SiH4 adsorbed on (111)-oriented, Ni/Si-terminated NiSi after prior adsorption of 2.6 PF3 per nm², lateral cell area: 1.16 nm² / rev-vdW-DF2 / net Bader charge on the adsorbate 0.03 e / work function change on adsorption -0.15 eV / highest harmonic wavenumber of the adsorbate 2191 cm-1
NH adsorbed on Al/Ni-terminated NiAl(110) precovered with 5.3 Al(CH3) per nm², 0.94 nm² cell / rev-vdW-DF2 (remark: an adsorbed state may be short-lived) / net Bader charge on the adsorbate -1.31 e / work function change on adsorption -0.13 eV / highest harmonic wavenumber of the adsorbate 3333 cm-1
EtSH adsorbed on α-cristobalite SiO2(101) with 4.9 Cl per nm², 0.61 intact molecules per nm² / r2SCAN+rVV10 / net Bader charge on the adsorbate 0.00 e / vacuum level shift on adsorption 0.11 eV
Zn(C2H5)2 adsorbed at Rh(111) with 2.5 nm⁻² of pre-adsorbed Me-amd, 1.57 nm² cell, Me-amd: N,N'-dimethylacetamidinate / rev-vdW-DF2 (remark: it may split as it lands) / net Bader charge on the adsorbate -0.09 e / work function change on adsorption 0.21 eV / highest harmonic wavenumber of the adsorbate 3007 cm-1
NO adsorbed on hydroxylated monoclinic HfO2(001) with 7.6 × 10¹⁴ bridging OH per cm², 0.95 intact molecules per nm² / r2SCAN+rVV10 / net Bader charge on the adsorbate -0.06 e / vacuum level shift on adsorption -0.11 eV / magnitude of the adsorbate's Hirshfeld spin moment 0.91 μB
SiCl4 adsorbed on Ru/Si-terminated CsCl-type RuSi(110) precovered with 3.1 PF3 per nm², 0.97 nm² cell / rev-vdW-DF2 / net Bader charge on the adsorbate 0.01 e / work function change on adsorption 0.00 eV / highest harmonic wavenumber of the adsorbate 589 cm-1
MoO2Cl2 adsorbed on bare zinc-blende ZnS(110), coverage 0.82 per nm², intact / r2SCAN+rVV10 / net Bader charge on the adsorbate -0.22 e / vacuum level shift on adsorption 0.07 eV
WF6 on GaAs(110) with full OH coverage of the top Ga atoms and full H coverage of the top As atoms (one per atom), 0.74 intact molecules per nm² / r2SCAN+rVV10 (remark: the surface is metastable, as it has a lower form; at best metastable, as a reacted form is lower in r2SCAN+rVV10) / net Bader charge on the adsorbate -0.34 e / vacuum level shift on adsorption 0.57 eV
N2O on a GaN(0001) slab with NH2 on three out of four top Ga atoms and NH3 on the others, 0.95 intact molecules per nm² / r2SCAN+rVV10 (remark: the slab has an unscreened polarization field) / net Bader charge on the adsorbate -0.02 e / vacuum level shift on adsorption 0.01 eV
pentakis(dimethylamino)tantalum on bare palladium (111), 0.95 intact molecules per nm² / r2SCAN+rVV10 (remark: partly dissociated, with a bond stretched by over 18%) / net Bader charge on the adsorbate 0.30 e / work function change on adsorption -1.80 eV
HCOO adsorbed on Mo(110) precovered with 2.7 N(CH3)2 per nm², 1.12 nm² cell / rev-vdW-DF2 / net Bader charge on the adsorbate -1.33 e / work function change on adsorption -0.08 eV / highest harmonic wavenumber of the adsorbate 2983 cm-1
HCOO on Ru(0001) with 5.9 preadsorbed CH3 per nm², lateral cell area: 1.02 nm² / rev-vdW-DF2 / net Bader charge on the adsorbate -0.64 e / work function change on adsorption 0.22 eV / highest harmonic wavenumber of the adsorbate 2924 cm-1
Rh(CH2CHCH2) adsorbed on the mixed aluminum/rhodium-terminated (110) face of RhAl already carrying 11.9 aluminum adatoms per square nanometer, lateral cell area: 1.01 nm² / rev-vdW-DF2 / net Bader charge on the adsorbate -2.22 e / work function change on adsorption -0.51 eV / highest harmonic wavenumber of the adsorbate 3103 cm-1
CF4(ads) on clean Ti(0001), 0.84 intact molecules per nm² / r2SCAN+rVV10 (remark: the program warned about an electronic state; the slab's magnetism is unchecked; the slab's magnetism is probably much exaggerated; some Bader basins are ill defined) / net Bader charge on the adsorbate -0.06 e
NiCl2 adsorbed on the N(CH3)2-precovered Si-terminated NiSi2(111) surface (3.5 N(CH3)2/nm²), lateral cell area: 1.15 nm² / rev-vdW-DF2 (remark: it may split as it lands) / net Bader charge on the adsorbate -1.10 e / work function change on adsorption 0.73 eV / highest harmonic wavenumber of the adsorbate 368 cm-1
SF6 on Si0.5Ge0.5(100) whose Si–Ge dimers carry OH on Si and H on Ge, alternating sides along the row, 0.82 intact molecules per nm² / r2SCAN+rVV10 (remark: one random arrangement of the alloy; at best metastable, as a reacted form is lower in r2SCAN+rVV10) / net Bader charge on the adsorbate -0.03 e / vacuum level shift on adsorption 0.02 eV
θ-TaN(0001) with a full layer of NH in the next N sites and adsorbed N2, 1.12 intact molecules per nm² / r2SCAN+rVV10 (remark: an idealized termination) / net Bader charge on the adsorbate -0.02 e / work function change on adsorption 0.02 eV
Me3SiH/bare Ni(111), 1.20 intact molecules per nm² / r2SCAN+rVV10 (remark: at best metastable, as a reacted form is lower in r2SCAN+rVV10) / net Bader charge on the adsorbate -0.04 e / work function change on adsorption -0.25 eV / magnitude of the adsorbate's Hirshfeld spin moment 0.00 μB
H* on Si-terminated IrSi(011) (b < a < c) pre-covered with 10.2 P nm⁻², lateral cell area: 1.57 nm² / rev-vdW-DF2 (remark: the surface itself rearranges) / net Bader charge on the adsorbate -0.41 e / work function change on adsorption -0.01 eV / highest harmonic wavenumber of the adsorbate 2198 cm-1
CH2CNCH on the Co/Si-terminated (110) surface of CoSi2 / rev-vdW-DF2 / net Bader charge on the adsorbate -2.12 e / work function change on adsorption (one adsorbate per 1.21 nm²) -0.30 eV / highest harmonic wavenumber of the adsorbate 3092 cm-1
CH2CH2I adsorbed at Ir(111) with 2.5 nm⁻² of pre-adsorbed Me-amd, 1.61 nm² cell, Me-amd: N,N'-dimethylacetamidinate / rev-vdW-DF2 / net Bader charge on the adsorbate -0.29 e / work function change on adsorption 0.58 eV / highest harmonic wavenumber of the adsorbate 3054 cm-1
adsorbed H atom on the Si-terminated Mo3Si(110) surface precovered with 11.8 O atoms/nm², lateral cell area: 1.35 nm² / rev-vdW-DF2 (remark: the surface itself rearranges; the layer has a lower arrangement that the search missed) / net Bader charge on the adsorbate -0.55 e / work function change on adsorption 0.04 eV / highest harmonic wavenumber of the adsorbate 2050 cm-1
Al(N(CH3)2)(CH3) on Al-terminated D0_23 ZrAl3(110) / rev-vdW-DF2 / net Bader charge on the adsorbate -0.46 e / work function change on adsorption (one adsorbate per 1.47 nm²) -0.28 eV / highest harmonic wavenumber of the adsorbate 2996 cm-1
Al(Me-amd)I adsorbed on Al/Cu-terminated θ-CuAl2(101), Me-amd: N,N'-dimethylacetamidinate / rev-vdW-DF2 / net Bader charge on the adsorbate 0.30 e / work function change on adsorption (one adsorbate per 1.41 nm²) -0.73 eV / highest harmonic wavenumber of the adsorbate 3047 cm-1
SiCl4* on Si-terminated tetragonal MoSi2(112) with Mo* preadsorbed at 19.4 nm⁻², lateral cell area: 1.24 nm² / rev-vdW-DF2 (remark: an adsorbed state may be short-lived; it may split as it lands) / net Bader charge on the adsorbate -0.25 e / work function change on adsorption -0.36 eV / highest harmonic wavenumber of the adsorbate 570 cm-1
H2O2 adsorbed on bare Cu2O(111), coverage 0.81 per nm², intact / r2SCAN+rVV10 (remark: at best metastable, as a reacted form is lower in r2SCAN+rVV10) / net Bader charge on the adsorbate 0.00 e / vacuum level shift on adsorption 0.03 eV
SiClOCH3 adsorbed on the Si-terminated HfSi(210) surface (b < c < a) / rev-vdW-DF2 / net Bader charge on the adsorbate -0.66 e / work function change on adsorption (one adsorbate per 1.07 nm²) -0.41 eV / highest harmonic wavenumber of the adsorbate 3036 cm-1
SiMe3Cl adsorbed on β-Si3N4(0001) with 6.0 Cl and 6.0 NH per nm², 0.67 intact molecules per nm² / r2SCAN+rVV10 / net Bader charge on the adsorbate 0.01 e / vacuum level shift on adsorption -0.32 eV
SiH2(NEt2)2 adsorbed on W(110), with half a layer of O in threefold hollows (2×1), 0.59 intact molecules per nm² / r2SCAN+rVV10 (remark: at best metastable, as a reacted form is lower in r2SCAN+rVV10) / net Bader charge on the adsorbate -0.11 e / work function change on adsorption -0.84 eV
AlCl3 adsorbed on Al/Sc-terminated Al3Sc(111) precovered with 5.2 I per nm², 1.16 nm² cell / rev-vdW-DF2 / net Bader charge on the adsorbate -0.12 e / work function change on adsorption 0.92 eV / highest harmonic wavenumber of the adsorbate 541 cm-1
CH3 adsorbed on Si-terminated MnP-type RhSi(011) (axes b < a < c) precovered with 4.4 PF3 per nm², lateral cell area: 1.58 nm² / rev-vdW-DF2 / net Bader charge on the adsorbate -0.58 e / work function change on adsorption -0.04 eV / highest harmonic wavenumber of the adsorbate 3078 cm-1
AlH(CH3) adsorbed on Al-terminated RuAl(100) precovered with 2.5 Me-amd per nm², 1.61 nm² cell, Me-amd: N,N'-dimethylacetamidinate / rev-vdW-DF2 / net Bader charge on the adsorbate 0.47 e / work function change on adsorption 0.00 eV / highest harmonic wavenumber of the adsorbate 3000 cm-1